| crystal | space group | method | result |
|---|---|---|---|
| Mg5Zn2Ga5 | No. 12 | DFT-r2SCAN | interband part of Im ε(ω) at a photon energy of 0.5 eV 142; interband part of Im ε(ω) at a photon energy of 0.75 eV 74; interband part of Im ε(ω) at a photon energy of 1 eV 50; interband part of Im ε(ω) at a photon energy of 1.25 eV 34; interband part of Im ε(ω) at a photon energy of 1.5 eV 31; interband part of Im ε(ω) at a photon energy of 2 eV 27 |
| V2WRu9 | R3m | DFT-r2SCAN | interband part of Im ε(ω) at a photon energy of 3 eV 33; interband part of Im ε(ω) at a photon energy of 5 eV 10 |
| Ir5Sn6Bi | No. 107 | DFT-r2SCAN | interband part of Im ε(ω) at a photon energy of 3 eV 18; interband part of Im ε(ω) at a photon energy of 5 eV 14 |
| Sc6Ge2AsSe3 | C2/m | DFT-r2SCAN | interband part of Im ε(ω) at a photon energy of 0.5 eV 1.1; interband part of Im ε(ω) at a photon energy of 0.75 eV 3.6; interband part of Im ε(ω) at a photon energy of 1 eV 8.1; interband part of Im ε(ω) at a photon energy of 1.25 eV 11; interband part of Im ε(ω) at a photon energy of 1.5 eV 13; interband part of Im ε(ω) at a photon energy of 2 eV 13 |
| Zr5Si3 | I4/mcm | DFT-r2SCAN | interband part of Im ε(ω) at a photon energy of 0.5 eV 68; interband part of Im ε(ω) at a photon energy of 0.75 eV 53; interband part of Im ε(ω) at a photon energy of 1 eV 37; interband part of Im ε(ω) at a photon energy of 1.25 eV 24; interband part of Im ε(ω) at a photon energy of 1.5 eV 17; interband part of Im ε(ω) at a photon energy of 2 eV 14 |
| ScAu4In | No. 65 | DFT-r2SCAN | interband part of Im ε(ω) at a photon energy of 3 eV 15; interband part of Im ε(ω) at a photon energy of 5 eV 7.8 |
| Rb4AuO | Cmcm | r2SCAN+rVV10 | interband part of Im ε(ω) at a photon energy of 3 eV 0.73; interband part of Im ε(ω) at a photon energy of 5 eV 2.7 |
| CaPtIn6 | No. 123 | DFT-r2SCAN | interband part of Im ε(ω) at a photon energy of 3 eV 13; interband part of Im ε(ω) at a photon energy of 5 eV 4.1 |
| SrYCu10 | No. 47 | DFT-r2SCAN | interband part of Im ε(ω) at a photon energy of 0.5 eV 84; interband part of Im ε(ω) at a photon energy of 0.75 eV 52; interband part of Im ε(ω) at a photon energy of 1 eV 28; interband part of Im ε(ω) at a photon energy of 1.25 eV 17; interband part of Im ε(ω) at a photon energy of 1.5 eV 11; interband part of Im ε(ω) at a photon energy of 2 eV 9.0 |
| Y5Mg | No. 123 | DFT-r2SCAN | interband part of Im ε(ω) at a photon energy of 3 eV 10; interband part of Im ε(ω) at a photon energy of 5 eV 3.3 |
| NdNiSn | No. 62 | DFT-r2SCAN | interband part of Im ε(ω) at a photon energy of 3 eV 14; interband part of Im ε(ω) at a photon energy of 5 eV 9.5 |
| Sc2Zn3In3 | No. 187 | DFT-r2SCAN | interband part of Im ε(ω) at a photon energy of 0.5 eV 63; interband part of Im ε(ω) at a photon energy of 0.75 eV 43; interband part of Im ε(ω) at a photon energy of 1 eV 31; interband part of Im ε(ω) at a photon energy of 1.25 eV 34; interband part of Im ε(ω) at a photon energy of 1.5 eV 33; interband part of Im ε(ω) at a photon energy of 2 eV 22 |